Computed values

CuNi3Si6 (space group R-3m, rhombohedral) by r2SCAN meta-GGA -> electron occupation of the 3d subshell per nickel atom 8.9, mean energy of the filled nickel 3d states measured from the Fermi level -3.62 eV, electron occupation of the 3d subshell per copper atom 9.7, mean energy of the filled copper 3d states measured from the Fermi level -3.61 eV, electron occupation of the 3p subshell per silicon atom 2.9, mean energy of the filled silicon 3p states measured from the Fermi level -4.80 eV
K5SbO4F2 (space group Amm2, orthorhombic) by r2SCAN meta-GGA -> electron occupation of the 2p subshell per oxygen atom 5.2, O 2p-band center vs. VBM (occupied states) -0.90 eV, electron occupation of the 2p subshell per fluorine atom 5.8, F 2p-band center vs. VBM (occupied states) -1.62 eV
Ga3YLa (space group Cmcm, orthorhombic) by r2SCAN meta-GGA -> electron occupation of the 5d subshell per lanthanum atom 2.0, mean energy of the filled lanthanum 5d states measured from the Fermi level -1.74 eV, electron occupation of the 4f subshell per lanthanum atom 0.1, mean energy of the filled lanthanum 4f states measured from the Fermi level -1.35 eV, electron occupation of the 4d subshell per yttrium atom 1.8, mean energy of the filled yttrium 4d states measured from the Fermi level -1.57 eV
SrCa2S3 (space group Immm) by r2SCAN meta-GGA -> electron occupation of the 3p subshell per sulfur atom 5.5, S 3p-band center vs. VBM (occupied states) -1.29 eV
C24H26N4O14 (space group P-1, triclinic) by r2SCAN+rVV10 -> electron occupation of the 2p subshell per nitrogen atom 2.7, N 2p-band center vs. VBM (occupied states) -5.28 eV
ErSi (space group Cmcm, orthorhombic) by r2SCAN meta-GGA -> electron occupation of the 5d subshell per erbium atom 2.2, mean energy of the filled erbium 5d states measured from the Fermi level -2.30 eV, electron occupation of the 3p subshell per silicon atom 2.9, mean energy of the filled silicon 3p states measured from the Fermi level -3.16 eV
PtRh3W (space group P-1, triclinic) by r2SCAN meta-GGA -> electron occupation of the 5d subshell per tungsten atom 4.7, mean energy of the filled tungsten 5d states measured from the Fermi level -3.46 eV, electron occupation of the 4d subshell per rhodium atom 8.2, mean energy of the filled rhodium 4d states measured from the Fermi level -3.10 eV, electron occupation of the 5d subshell per platinum atom 8.8, mean energy of the filled platinum 5d states measured from the Fermi level -4.09 eV
AlGa4Ag3La2 (space group P-4m2, tetragonal) by r2SCAN meta-GGA -> electron occupation of the 4s subshell per gallium atom 1.2, mean energy of the filled gallium 4s states measured from the Fermi level -6.42 eV, electron occupation of the 4p subshell per gallium atom 2.3, mean energy of the filled gallium 4p states measured from the Fermi level -2.57 eV, electron occupation of the 3p subshell per aluminum atom 2.1, mean energy of the filled aluminum 3p states measured from the Fermi level -3.38 eV
TcCe7Br12 (space group R-3, rhombohedral) by r2SCAN+U -> electron occupation of the 5d subshell per cerium atom 1.7, mean energy of the filled cerium 5d states measured from the Fermi level -3.63 eV, electron occupation of the 4f subshell per cerium atom 1.3, mean energy of the filled cerium 4f states measured from the Fermi level -1.58 eV, electron occupation of the 4d subshell per technetium atom 6.2, mean energy of the filled technetium 4d states measured from the Fermi level -2.21 eV
LaCa3As3 (space group P213, cubic) by r2SCAN+rVV10 -> electron occupation of the 5d subshell per lanthanum atom 2.1, electron occupation of the 4f subshell per lanthanum atom 0.2, La 4f-band center vs. VBM (occupied states) -1.12 eV, electron occupation of the 4s subshell per arsenic atom 1.7, As 4s-band center vs. VBM (occupied states) -9.63 eV, electron occupation of the 4p subshell per arsenic atom 4.6
ordered Rh2ZnIn0.5Ga0.5 (space group P4/mmm, tetragonal) by r2SCAN meta-GGA -> electron occupation of the 5p subshell per indium atom 2.3, mean energy of the filled indium 5p states measured from the Fermi level -3.82 eV, electron occupation of the 4s subshell per gallium atom 1.2, mean energy of the filled gallium 4s states measured from the Fermi level -7.23 eV, electron occupation of the 4p subshell per gallium atom 2.3, mean energy of the filled gallium 4p states measured from the Fermi level -3.86 eV
Ba3Te2F2 (space group C2/m, monoclinic) by r2SCAN+rVV10 -> electron occupation of the 5p subshell per barium atom 6.0, Ba 5p-band center vs. VBM (occupied states) -12.76 eV, electron occupation of the 5s subshell per tellurium atom 1.9, Te 5s-band center vs. VBM (occupied states) -9.43 eV, electron occupation of the 5p subshell per tellurium atom 5.3, Te 5p-band center vs. VBM (occupied states) -1.11 eV
GdCuSi (space group P63/mmc) by r2SCAN meta-GGA -> electron occupation of the 5d subshell per gadolinium atom 2.1, mean energy of the filled gadolinium 5d states measured from the Fermi level -2.50 eV, electron occupation of the 4f subshell per gadolinium atom 7.0, mean energy of the filled gadolinium 4f states measured from the Fermi level -5.14 eV, electron occupation of the 3d subshell per copper atom 9.7, mean energy of the filled copper 3d states measured from the Fermi level -3.43 eV
Cu2RbBr3 (space group Cmcm, orthorhombic) by r2SCAN+rVV10 -> electron occupation of the 4p subshell per rubidium atom 6.0, Rb 4p-band center vs. VBM (occupied states) -10.94 eV, electron occupation of the 3d subshell per copper atom 9.9, Cu 3d-band center vs. VBM (occupied states) -1.05 eV, electron occupation of the 4p subshell per bromine atom 5.6, Br 4p-band center vs. VBM (occupied states) -3.57 eV
Zn6Rh3Ni (space group P21/m, monoclinic) by r2SCAN meta-GGA -> electron occupation of the 3d subshell per nickel atom 9.1, mean energy of the filled nickel 3d states measured from the Fermi level -1.59 eV, electron occupation of the 4d subshell per rhodium atom 8.8, mean energy of the filled rhodium 4d states measured from the Fermi level -2.38 eV, electron occupation of the 3d subshell per zinc atom 10, mean energy of the filled zinc 3d states measured from the Fermi level -7.39 eV
C15H18Br3ClO3 (space group C2, monoclinic) by r2SCAN+rVV10 -> electron occupation of the 2p subshell per carbon atom 2.7, C 2p-band center vs. VBM (occupied states) -4.86 eV, electron occupation of the 1s subshell per hydrogen atom 0.7, H 1s-band center vs. VBM (occupied states) -5.17 eV, electron occupation of the 2p subshell per oxygen atom 4.5, O 2p-band center vs. VBM (occupied states) -3.53 eV
A15 Mo3Os (space group Pm-3n) by r2SCAN meta-GGA -> electron occupation of the 4d subshell per molybdenum atom 5.2, mean energy of the filled molybdenum 4d states measured from the Fermi level -3.09 eV, electron occupation of the 5d subshell per osmium atom 6.8, mean energy of the filled osmium 5d states measured from the Fermi level -3.51 eV
RbAm(NH2)3 (space group C2/c) by r2SCAN meta-GGA -> electron occupation of the 2p subshell per nitrogen atom 4.3, mean energy of the filled nitrogen 2p states measured from the Fermi level -5.96 eV, electron occupation of the 1s subshell per hydrogen atom 0.4, mean energy of the filled hydrogen 1s states measured from the Fermi level -8.77 eV
CrMnP2 (space group P21/m) by r2SCAN meta-GGA -> electron occupation of the 3d subshell per chromium atom 5.1, mean energy of the filled chromium 3d states measured from the Fermi level -2.47 eV, electron occupation of the 3d subshell per manganese atom 5.6, mean energy of the filled manganese 3d states measured from the Fermi level -3.25 eV, electron occupation of the 3p subshell per phosphorus atom 3.8, mean energy of the filled phosphorus 3p states measured from the Fermi level -4.02 eV
Hg2Rb3Cl2F5 (space group I4/mmm, tetragonal) by r2SCAN meta-GGA -> electron occupation of the 2p subshell per fluorine atom 5.8, F 2p-band center vs. VBM (occupied states) -2.62 eV
InFeMn2C (space group P4/mmm, tetragonal) by r2SCAN meta-GGA -> electron occupation of the 5p subshell per indium atom 2.7, mean energy of the filled indium 5p states measured from the Fermi level -3.52 eV, electron occupation of the 2p subshell per carbon atom 3.6, mean energy of the filled carbon 2p states measured from the Fermi level -4.83 eV
WLuO4 (space group P2/c, monoclinic) by r2SCAN+U -> electron occupation of the 5d subshell per lutetium atom 1.1, Lu 5d-band center vs. VBM (occupied states) -5.40 eV, electron occupation of the 4f subshell per lutetium atom 14, Lu 4f-band center vs. VBM (occupied states) -3.85 eV, electron occupation of the 5d subshell per tungsten atom 3.3, W 5d-band center vs. VBM (occupied states) -5.47 eV
BiPb2NaSe4 (space group P2/m, monoclinic) by r2SCAN+rVV10 -> electron occupation of the 6s subshell per lead atom 1.9, Pb 6s-band center vs. VBM (occupied states) -7.33 eV, electron occupation of the 6p subshell per lead atom 1.6, electron occupation of the 6s subshell per bismuth atom 2.0, Bi 6s-band center vs. VBM (occupied states) -10.74 eV, electron occupation of the 6p subshell per bismuth atom 2.3
La5As2O10Cl (space group C2/m, monoclinic) by r2SCAN meta-GGA -> electron occupation of the 4p subshell per arsenic atom 1.8, As 4p-band center vs. VBM (occupied states) -3.67 eV, electron occupation of the 2p subshell per oxygen atom 4.8, O 2p-band center vs. VBM (occupied states) -2.23 eV, electron occupation of the 3p subshell per chlorine atom 5.5, Cl 3p-band center vs. VBM (occupied states) -2.22 eV